First-principles data

We ran r²SCAN on Dy3Se4 (space group I-43d) and found that its electrons per atom (filled shells, Dy 5d) is 2.0, its electrons per atom (filled shells, Se 4p) is 4.6 and its band centre from the Fermi level (filled shells, Se 4p) is -4.94 eV.
We ran r2SCAN+rVV10 on Cu2HgGeTeSe3 (space group Cm) and found that its electrons per atom (filled shells, Ge 4p) is 2.3, its electrons per atom (filled shells, Te 5s) is 1.8, its band centre from the Fermi level (filled shells, Te 5s) is -11.87 eV, its electrons per atom (filled shells, Te 5p) is 4.5, its band centre from the Fermi level (filled shells, Te 5p) is -3.32 eV and its electrons per atom (filled shells, Se 4p) is 4.7.